{"compound": "Ca₃Pt₄Y", "space_group": "I4/mmm, tetragonal", "method": "r2SCAN", "density of states at the Fermi energy including spin-orbit interaction [per eV per atom]": 0.35, "E_coh with spin-orbit coupling [eV/atom]": 4.85}
{"compound": "Hf₃Ir₄Sc", "space_group": "Pmmm, orthorhombic", "method": "r2SCAN", "density of states at the Fermi energy including spin-orbit interaction [per eV per atom]": 0.64, "E_coh with spin-orbit coupling [eV/atom]": 6.95}
{"compound": "AuNSc₂Y", "space_group": "P4/mmm, tetragonal", "method": "r2SCAN", "density of states at the Fermi energy including spin-orbit interaction [per eV per atom]": 0.69}
{"compound": "Au₄SbSn₃Sr₂", "space_group": "P4̄m2, tetragonal", "method": "r2SCAN", "density of states at the Fermi energy including spin-orbit interaction [per eV per atom]": 0.39}
{"compound": "Ba3Ta4MoO15", "space_group": "P4/mbm", "method": "r²SCAN+U", "density of states at the Fermi energy including spin-orbit interaction [per eV per atom]": 0.02}
{"compound": "LaN₂OW", "space_group": "P2₁/c, monoclinic", "method": "r2SCAN", "density of states at the Fermi energy including spin-orbit interaction [per eV per atom]": 0.13, "E_coh with spin-orbit coupling [eV/atom]": 6.61}
{"compound": "La₅Sn₃Y", "space_group": "P6₃/mcm, hexagonal", "method": "r2SCAN", "density of states at the Fermi energy including spin-orbit interaction [per eV per atom]": 0.67}
{"compound": "Ag₃Au₂Sr", "space_group": "P6/mmm, hexagonal", "method": "r2SCAN", "density of states at the Fermi energy including spin-orbit interaction [per eV per atom]": 0.35}
{"compound": "Mg5Au4", "space_group": "P63/mcm", "method": "r2SCAN", "density of states at the Fermi energy including spin-orbit interaction [per eV per atom]": 0.26}
{"compound": "Hf₂NPtV", "space_group": "P4/mmm, tetragonal", "method": "r2SCAN", "density of states at the Fermi energy including spin-orbit interaction [per eV per atom]": 0.19, "E_coh with spin-orbit coupling [eV/atom]": 6.58}
{"compound": "MnTa₂Te₆", "space_group": "C2/m, monoclinic", "method": "r²SCAN+rVV10", "density of states at the Fermi energy including spin-orbit interaction [per eV per atom]": 0.41}
{"compound": "Cr4Rh2Ir3", "space_group": "C2/m", "method": "r2SCAN", "density of states at the Fermi energy including spin-orbit interaction [per eV per atom]": 0.86, "E_coh with spin-orbit coupling [eV/atom]": 5.03}
{"compound": "Pd₅Sn", "space_group": "Cmme, orthorhombic", "method": "r2SCAN", "density of states at the Fermi energy including spin-orbit interaction [per eV per atom]": 0.47}
{"compound": "Al₃Cu₂HfNiTi₂", "space_group": "Amm2, orthorhombic", "method": "r2SCAN", "density of states at the Fermi energy including spin-orbit interaction [per eV per atom]": 0.42, "E_coh with spin-orbit coupling [eV/atom]": 4.73}
{"compound": "Am₂O₆Pu", "space_group": "P3̄m1, trigonal", "method": "r2SCAN", "density of states at the Fermi energy including spin-orbit interaction [per eV per atom]": 0.84}
{"compound": "MnNi₁₂Sn₃", "space_group": "P4/mmm, tetragonal", "method": "r2SCAN", "density of states at the Fermi energy including spin-orbit interaction [per eV per atom]": 0.64}